Calculated properties

Crystal  Space group  System  Functional  Lattice parameter along the a axis [angstrom]  Average distance from the dopant site to its 4 nearest neighbors [angstrom]  ΔV/V (per-atom volumes) [%]
β-HgS  F-43m  Zn substituting for Hg, 3.7% Zn  r²SCAN  5.909  2.371  -0.981